Crystal & Space group & System & Theory & Calculated direct band gap [eV] \\
\hline
CdHgPBr & Pmm2, #25 & uniaxially strained by +0.5% along [010] & PBE+D3(BJ) & 1.127 \\